Simulation summary

Q: What does RPBE ΔSCF on r²SCAN+rVV10 geometries give for a surface Ta atom (bonded to 14 Ta; 2.2 Å below the surface's top heavy atom; one of 16 alike) of clean Ta(110)?
A: The core-level Ta 4f7/2 binding energy (from the Fermi level, calibrated to one measured line) is 21.58 eV and the core-level Ta 4f7/2 binding-energy shift (relative to the substrate's own line) is 0.02 eV.

Task: estimate the r²SCAN-D4//ωB97X-D3(BJ) result for gaseous ZnMe(OiPr) (name: isopropoxo(methyl)zinc) (remark: not checked against measurements).
Answer: vertical ionization energy 8.97 eV and adiabatic ionization energy 8.61 eV

Task: estimate the r²SCAN with semicore states result for an O atom (bonded to 1 Ga and 2 Zn at 1.80 to 1.98 Å) in low-density amorphous InGaZnO4 (5.53 g/cm³) (defect-free, quenched sample 7) (remark: such values missed their lab check; a learned potential made the glass).
Answer: quadrupole coupling C_Q of ¹⁷O 4.01 MHz

Task: estimate the r²SCAN result for a v_O center in orthorhombic HfO2 in #29 (on the O site with 4 Hf neighbours at a mean 2.18 Å, net spin 0 μB at charge 0 and 1 μB at charge -1).
Answer: mass-weighted displacement ΔQ between the charge states (0/-1) 2.53 amu^½ Å and largest displacement of an atom between the charge states (0/-1) 0.14 Å

Task: estimate the HSE06 result for Ga replacing Hf near the interface of an amorphous HfO2 layer on amorphous InGaZn4O7 (6.1 Å into the amorphous HfO2 from interface 1, at a site bonded to 7 O) (remark: one site in one model; a metastable level; this method missed its lab check).
Answer: transition level above valence band of amorphous InGaZn4O7 (0/-1) 1.27 eV, transition level below conduction band of amorphous InGaZn4O7 (0/-1) 1.20 eV, transition level above valence band of amorphous HfO2 (0/-1) 1.15 eV and transition level below conduction band of amorphous HfO2 (0/-1) 4.41 eV

Task: estimate the transition-state theory on r²SCAN+rVV10 result for the reaction [CH3O]* + Ru(dmbd)(CO)3 → [CH3O]Ru(dmbd)(CO)2* + CO (Ru(dmbd)(CO)3 = tricarbonyl(2,3-dimethylbutadiene)ruthenium) at a full inhibitor layer of trimethoxy(propyl)silane (bound by Si(nPr)(OMe)3 → SiC5H13O2* + CH3O*; 1.7 per nm²), less one molecule per cell, on bare TiN(100) (1.78 nm² cell, gas at 10 Pa) (remark: not checked against measurements; a spectator ligand has slipped on or left its metal; from a constrained structure, not a true saddle; its electronic state is in doubt; the constraint may raise the top; with estimated vibrations).
Answer: log10 of the net rate per site in s⁻¹, ignoring competing reactions (150 °C) -19.8, log10 of the net rate per site in s⁻¹, ignoring competing reactions (250 °C) -13.7 and log10 of the net rate per site in s⁻¹, ignoring competing reactions (350 °C) -11.6

Q: What does B2GP-PLYP-D3(BJ)//ωB97X-D3(BJ) give for gaseous Co(NO) (name: nitrosylcobalt) (remark: not checked against measurements; not a one-electron transition, so may not be a spectrum's first strong band)?
A: The anion vertical detachment energy is 1.54 eV.

Task: estimate the r²SCAN+rVV10 result for a 180° ferroelectric domain wall lying in the (11-20) plane of wurtzite BN (the armchair inversion boundary) (remark: not checked against measurements; small changes of the gap are unreliable).
Answer: calculated band gap (of a single domain, on the supercell's k-mesh) 5.67 eV, calculated band gap (with the walls, on the supercell's k-mesh) 5.64 eV, valence band edge relative to a single domain's -0.03 eV and conduction band edge relative to a single domain's -0.06 eV

Task: estimate the r²SCAN+rVV10 result for charge-compensated Mg-doped tetragonal ZrO2 (P42/nmc) with Mg on 6.25% of cation sites and vacancies on 3.12% of O sites (stress-free, one quasi-random Zr30Mg2O62 cell) (remark: not checked against measurements).
Answer: shortest edge of the pseudocubic cell 5.078 Å, middle edge of the pseudocubic cell 5.082 Å and longest edge of the pseudocubic cell 5.162 Å

Q: What does rev-vdW-DF2//r²SCAN+rVV10 give for the reaction HfCpCl3 → Hf(C5H5)Cl2* + Cl* (HfCpCl3 = trichloro(cyclopentadienyl)hafnium) at a full inhibitor layer of acetic acid (bound by AcOH → C2H3O2* + ½ H2; 7.4 per nm²) on clean W(110) (1.48 nm² cell) (remark: not checked against measurements; the inhibitors move aside, over an unknown barrier)?
A: The transition-state energy (relative to the separated reactants) is 2.19 eV, the activation barrier (from the adsorbed state) is 2.69 eV and the reaction energy (from the separated reactants to the adsorbed products) is 1.30 eV.

Q: What does PBEsol on HSE06 geometries give for a Si dangling bond (backed by two N and one O) with added F (charge 0; 2.4 Å into the amorphous Si4O5N2 from the interface; nearest its centre are F at 0.8 Å, Si at 0.8 Å and O at 1.9 Å) in a stack of Si4O5N2 on (001)-oriented Si (remark: atoms' shifts narrowly missed their lab check; one small model of the interface)?
A: The initial-state Si 2p binding-energy shift caused by the defect (one atom 0.8 Å from the defect's centre) is 0.63 eV, the initial-state O 1s binding-energy shift caused by the defect (one atom 1.9 Å from the defect's centre) is 0.07 eV, the initial-state N 1s binding-energy shift caused by the defect (mean over 2 atoms 2.1 Å from the defect's centre) is 0.10 eV, the initial-state O 1s binding-energy shift caused by the defect (one atom 2.7 Å from the defect's centre) is -0.06 eV, the initial-state Si 2p binding-energy shift caused by the defect (one atom 2.9 Å from the defect's centre) is 0.02 eV and the initial-state Si 2p binding-energy shift caused by the defect (one atom 3.0 Å from the defect's centre) is 0.03 eV.

Task: estimate the detailed balance with unit sticking on rev-vdW-DF2 result for adsorbed Si2H6 on Si-terminated NbSi2(10-12) (remark: this method missed its lab check on binding energies; some starts fell apart, so it may be short-lived).
Answer: log10 of the desorption rate constant in s⁻¹ (200 °C) 6.3, log10 of the desorption rate constant in s⁻¹ (300 °C) 8.1 and log10 of the desorption rate constant in s⁻¹ (400 °C) 9.3

Task: estimate the transition-state theory with Eckart tunneling on ωB97M-V//ωB97X-D3(BJ) result for the gas-phase silylation reaction TaF5 + SiH4 → Ta(SiH3)F4 + HF (remark: not checked against measurements).
Answer: log10 of the rate constant in cm³ molecule⁻¹ s⁻¹ (100 °C, high-pressure limit) -39.0, log10 of the rate constant in cm³ molecule⁻¹ s⁻¹ (200 °C, high-pressure limit) -33.3, log10 of the rate constant in cm³ molecule⁻¹ s⁻¹ (300 °C, high-pressure limit) -29.5 and log10 of the rate constant in cm³ molecule⁻¹ s⁻¹ (400 °C, high-pressure limit) -26.8

Q: What does ωB97M-V//ωB97X-D3(BJ) give for the gas-phase dissociative electron attachment e⁻ + SiCpF → SiCp⁻ (rearranged) + F (remark: not checked against measurements; a ground state's spin is unsure)?
A: The thermochemical threshold energy at 0 K is 5.73 eV.

Task: estimate the HSE06 result for a vacancy of Si in alpha-quartz SiO2 in P3221 (charge -1, spin 1/2, about C1 symmetry, nucleus: O with 1 Si at 1.64 Å, with the most spin) (remark: this charge is never the stable one).
Answer: principal ¹⁷O hyperfine value (smallest in size) 91.3 MHz, principal ¹⁷O hyperfine value (middle in size) 93.7 MHz, principal ¹⁷O hyperfine value (largest in size) -303 MHz and core-polarization part of the isotropic ¹⁷O hyperfine coupling 110 MHz

Task: estimate the PBEsol on r²SCAN+rVV10 geometries result for a shorted capacitor of tetragonal (P4mm) KNbO3 (001) between Co-ended CoAl(001) electrodes (17 cation planes thick, ending in NbO2, CsCl-type CoAl strained to fit the film, abrupt single-domain model) (remark: the same calculation in r2SCAN+rVV10 missed its lab check; sensitive to the k-mesh; carriers spilled into the film in r2SCAN+rVV10, so barriers and fields reflect a pinned band edge, not the interface; includes any change in the interface's bonding).
Answer: change in the electron barrier on polarization switching (pointing away from the electrode minus toward it) 0.71 eV